Computed values

Ru1 V3 Zr2 (space group P6$_{3}$/mmc) / r²SCAN (remark: the magnetic order is undecided) / maximum magnetic moment on an individual atom: 0.39 Bohr magnetons / μ_0M_s: 0.00 T / unsigned degree of spin polarisation at E$_{F}$: 0.00 % / min(E$_{non}$-FM) − E$_{FM}$: -1 meV per magnetic atom
Gd4 O12 Zr3 (space group P$\bar{1}$) / r²SCAN (remark: the magnetic order is undecided) / maximum magnetic moment on an individual atom: 6.84 Bohr magnetons / μ_0M_s: 0.00 T / min(E$_{non}$-FM) − E$_{FM}$: -3 meV per magnetic atom